First-principles data

At the GGA-PBEsol level, SnInCuBa (#160) (on the lattice of BaPdInSn) shows a density of states within about 0.2 eV of the Fermi level of 0.517 states/eV per atom, a mean Fermi velocity of 3.928 10⁵ m/s, a Drude plasma energy (mean over directions) of 3.016 eV, a Drude plasma energy (in the basal plane) of 3.345 eV, a Drude plasma energy (along c) of 2.216 eV and a resistivity times mean free path, ρλ (mean over directions) of 27.72 10⁻¹⁶ Ω m².
According to BEEF-vdW, HgRh2Nb (#139) (+2% biaxial strain in the (001) plane, other dimensions held) has a density of states within about 0.2 eV of the Fermi level of 0.491 states/eV per atom, a mean Fermi velocity of 4.733 10⁵ m/s, an energy relative to the unstrained cell of 13.92 meV/atom and a mean in-plane stress, positive in tension of 6.826 GPa.
At the r²SCAN+rVV10 level, In2Sb2S3Te3 (R-3m) (on the lattice of Bi2Sb2S3Te3) (remark: doubtful) shows a density of states within about 0.2 eV of the Fermi level of 0.291 states/eV per atom.
At the r²SCAN level, Zn4Fe2Mn (#166) shows a density of states within about 0.2 eV of the Fermi level of 0.606 states/eV per atom, a spin polarisation near the Fermi level of -42.46 % and a largest spin moment on one atom of 3.183 μB.
According to v2-sregTM, PbCu2S2Se (#44) has a density of states within about 0.2 eV of the Fermi level of 0.657 states/eV per atom.
According to r²SCAN+rVV10, Al3CuIr4 (#123) has a density of states within about 0.2 eV of the Fermi level of 0.305 states/eV per atom.
At the SCAN level, Ge5Si2C (#156) (-1.5% uniaxial strain along [11-20]) shows a density of states within about 0.2 eV of the Fermi level of 0.066 states/eV per atom.
According to GGA-PBEsol, Al3Cu2Mo3 (#156) (on the lattice of Ta3Cu2Al3) has a density of states within about 0.2 eV of the Fermi level of 0.684 states/eV per atom.